- InGaZnO4 (amorphous, low density, 5.53 g/cm³), In atom (bonded to 5 O; 2.60 Å from the defect) at interstitial H (charge +1; as a hydroxyl; nearest metals In at 2.6 Å, In at 2.6 Å, In at 2.7 Å, Ga at 2.8 Å and Ga at 2.8 Å): r²SCAN (remark: not checked against measurements; a learned potential made the glass; includes a lasting rearrangement of the glass; without the cell's charged background, about 0.2 eV higher per unit of positive charge; with the core hole its sign may differ) initial-state In 1s binding-energy shift (relative to its element's mean in the defect-free film) 0.40 eV, initial-state In 1s binding-energy shift (relative to the same atom without the defect) 0.17 eV